{"compound": "U3Si", "space_group": "I4/mcm", "method": "GAM", "density of electronic states g(E) within roughly 0.2 eV on either side of the Fermi level [states/eV per atom]": 2.499}
{"compound": "RhCo5", "space_group": "No. 189", "method": "PBEsol+DMFT", "maximum PM-phase persistent d-shell moment [μ_B]": 0.730, "largest unscreened (instantaneous) d-shell local moment [μ_B]": 1.624, "quasi-particle mass in units of the bare band mass": 2.007}